formula  case  method  remark  adsorption energy (negative if bound) [eV]  adsorption energy using one-half the total energy of free O₂ as the zero [eV]
atomic O adsorbed on α-cristobalite SiO2(101) with 4.9 Si-CH3 per nm²  adsorbate loading of 0.61 per nm²  ωB97M-V//r2SCAN+rVV10  not checked against measurements; at best metastable, as a reacted form is lower in r2SCAN+rVV10  -0.14  2.54